{"compound": "bare Cu(111)", "system": "ordered monolayer of the alcohol C4H10O (R-OH → RO* + ½ H2, R = butyl), 5.21 molecules per nm², 2 per cell", "method": "optB88-vdW on rev-vdW-DF2 geometries", "remark": "this kind of calculation missed its lab check; such changes were mostly too negative; noisy by about 0.05 eV", "ΔWF upon coating [eV]": -1.52}